DFT results

tetragonal SrNiGe₃ (space group I4mm), neutral Sr vacancy (VSr), 25-atom cell | SG4 | density of states within about 0.4 eV of the Fermi level: 0.380 states/eV per atom
orthorhombic Zr₃HfTi₂Ge₂P (space group Amm2) | r2SCAN | density of states within about 0.4 eV of the Fermi level: 0.412 states/eV per atom | energy of mixing from Zr3Ti3Ge2P and Zr3Hf3Ge2P in the P-62m structure: 7.724 meV/atom
orthorhombic Sr₂Pt₄Ga₃As (space group C222), neutral Ga vacancy (VGa) (5-fold site), 30-atom cell | r2SCAN+SOC | density of states within about 0.4 eV of the Fermi level: 0.341 states/eV per atom
tetragonal Ag₂CuSiS₄ (space group I4̄), neutral Cu vacancy (VCu), 32-atom cell | HISS (remark: doubtful: the average over energy may be far from the value at the Fermi level itself, and can even change the other way) | density of states within about 0.4 eV of the Fermi level: 0.523 states/eV per atom
rhombohedral Co₂Pt₂Ni₃ (space group R3m), Ag at the Ni position (AgNi) (site 2 of 3), 8.33% Ag | r2SCAN | density of states within about 0.4 eV of the Fermi level: 0.960 states/eV per atom | spin polarisation near the Fermi level: -69.10 % | net spin moment of the cell: 25.18 μB | largest spin moment on one atom: 2.078 μB
trigonal Ba₃ScBi₂O₉ (space group P3̄m1), neutral Ba vacancy (VBa) (site 2 of 2), 30-atom cell | PBEsol | density of states within about 0.4 eV of the Fermi level: 0.185 states/eV per atom
SrRh4Si3 (space group P4/mmm) | MVS | density of states within about 0.4 eV of the Fermi level: 0.348 states/eV per atom
monoclinic Sc₄Pt₂CuZn (space group C2/m) | PBEsol | density of states within about 0.4 eV of the Fermi level: 0.652 states/eV per atom
Nb3Rh (space group Pm-3n), W substituting for Nb, 8.33% W | r2SCAN | density of states within about 0.4 eV of the Fermi level: 0.863 states/eV per atom
Pd3CuSe6 (space group R3) | r2SCAN+rVV10 | density of states within about 0.4 eV of the Fermi level: 0.411 states/eV per atom
tetragonal CaNiRuGe₂ (space group I4̄m2), Mo at the Ru position (MoRu), 1 in 5 | WC | density of states within about 0.4 eV of the Fermi level: 0.468 states/eV per atom
tetragonal HfTi₄NbN₆ (space group P4mm), vanadium at the Hf position, 1 in 4 | r2SCAN | density of states within about 0.4 eV of the Fermi level: 0.421 states/eV per atom
tetragonal Au₄Cu₄Ge (space group I4/mmm) | r2SCAN+rVV10+SOC | density of states within about 0.4 eV of the Fermi level: 0.300 states/eV per atom
orthorhombic Ca₂Pt₃CuAl₄ (space group C222), Cd at the Al position (CdAl) (site 1 of 3), 1 in 12 | r2SCAN | density of states within about 0.4 eV of the Fermi level: 0.437 states/eV per atom
tetragonal Zr₃TiPt₄Pd₈ (space group I4/mmm) | r2SCAN+SOC (remark: doubtful: the average over energy may be far from the value at the Fermi level itself, and can even change the other way) | density of states within about 0.4 eV of the Fermi level: 0.476 states/eV per atom
Ca2HfIr3 (space group P63/mmc) | LAK | density of states within about 0.4 eV of the Fermi level: 0.617 states/eV per atom